DFT results

| Formula | Symmetry | Case | Method | Remark | Result |
|---|---|---|---|---|---|
| La₂ZnGe | Fm-3m | neutral hydrogen in an interstitial position (Hᵢ), relative to the pure elements, supercell of 32 atoms | PBEsol | - | E_f -0.19 eV |
| Pd2Au6Al | C2/m | (110) surface, 8.7 Å film | HSE06 | - | computed Eg 0.00 eV |
| TiPt₂Al(110) surface | P4/mmm | 6.0 Å thick film | HISS+SOC | doubtful: it includes the strain energy of another functional's geometry | surface energy σ 1.90 J/m² |
| Mg₃MnN₃ | Cmcm | - | PBEsol+DMFT | - | largest persistent d-electron local moment in the paramagnet 2.283 μ_B; instantaneous d-shell moment (maximum over sites) 2.676 μ_B |